DFT results

We ran DFT (r2SCAN) on zirconium substituting for gallium in gallium(III) arsenide (ground-state structure at each charge state q) and found that its relaxation volume (charge +1, Fermi level at the valence band top) is 15.0 Å³, its relaxation volume (charge +1, Fermi level at the conduction band bottom) is 32.7 Å³, its slope of the formation energy with tensile biaxial strain in the (001) plane (charge +1, Fermi level at the valence band top) is -78 meV/% and its slope of the formation energy with tensile strain under uniaxial stress along [110] (charge +1, Fermi level at the valence band top) is -38 meV/%.
We ran r2SCAN+rVV10 on a hexagonal wurtzite Al₀.₆₇Sc₀.₃₃N(0001) slab between the Ti-terminated (111) surfaces of two TiN electrodes shorted together (8 cation planes thick, ordered alloy with zigzag chains of the rarer cation, rock-salt TiN strained to fit the film, abrupt single-domain model, with Al in place of all the outermost cations at its top interface) (remark: not checked against measurements; the electrode is strained by up to 5.6%) and found that its difference between the polarities in the two interfaces' mean electron barrier (polarized up minus down) is -0.11 eV, its energy difference between the polarities (polarized up minus down) is 0.23 J/m² and its voltage on the top electrode that makes both polarities equally stable (to first order) is -0.10 V.